{"formula": "I in place of one Si atom 2.8 Å below the Si/Ti-terminated C54-TiSi2(131) surface", "case": "axes a < b < c", "xc": "rev-vdW-DF2", "signed vertical distance of I above the clean slab's top atoms [angstrom]": -2.72, "distance of I from the ideal lattice position [angstrom]": 0.11, "r(I–nearest Ti) [angstrom]": 2.62, "r(I–nearest Si) [angstrom]": 2.76, "q_Bader(I) [e]": -0.64, "maximal displacement magnitude among host atoms [angstrom]": 0.55}
{"formula": "rearranged form of hydroxylated tetragonal SrTiO3(001), SrO-ended, with OH that bridge two Sr and lattice OH, after replacing 0.8 OH per nm² by Br", "case": "reaction OH(surface) + 1/2 Br2(g) → Br(surface) + 1/2 O2(g) + 1/2 H2(g), 1.21 nm² cell", "xc": "rev-vdW-DF2//r2SCAN+rVV10", "remark": "not checked against measurements", "ΔE_r averaged over coverage from 0 to this value [eV]": 0.84}
{"formula": "bixbyite indium(III) oxide", "sg": "Ia-3", "case": "N_O-Ga_In, charge +2, spin 1/2, on the In site with 6 O at a mean 2.19 Å, about C1 symmetry, nucleus: In with 6 O at 2.10 to 2.26 Å, 3.15 Å from the atom with the most spin", "xc": "HSE", "remark": "the isotropic part lacks core polarization", "¹¹⁵In isotropic hyperfine constant [MHz]": 47.8, "axial component of the ¹¹⁵In hyperfine tensor, (A∥ − a_iso)/2 [MHz]": 5.03}
{"formula": "oxidation of the Si-Si linkage in SiH(SiH3)2-SiH3 (a molecular model of silicon) in aqueous media with H2O2 as the oxidant", "case": "etchant 1 mol dm⁻³, 1 additional explicit solvent water, stepwise oxidation", "xc": "LC-ωPBE-D3(BJ)/SMD//B3LYP-D4", "remark": "this method missed its lab check", "free energy of the pre-reaction complex with respect to the isolated reactants at 25 °C [kJ mol⁻¹]": 28.2, "Gibbs free energy change at 25 °C from the separated reactants to transition state 1 (Si-O bond-forming step) [kJ mol⁻¹]": 147.5, "G_rel (intermediate, scissile bond intact, 25 °C, zero at separated reactants) [kJ mol⁻¹]": 141.5, "ΔG‡ of TS2 measured from the separated reactants at 25 °C (Si–O formation with Si–Si and O–O scission) [kJ mol⁻¹]": 149.5, "G(product complex) − G(separated reactants) at 25 °C [kJ mol⁻¹]": -445.0}